DFT results

Task: estimate the r²SCAN result for AlAsIn3P3 (P3m1, trigonal) (+1.5% uniaxial strain along [0001], other dimensions held).
Answer: electron effective mass 0.09 m_e

Task: estimate the PBE result for ordered AlP0.5As0.5 (P3m1, trigonal) (remark: without LO-TO splitting).
Answer: highest zone-center phonon 428 cm-1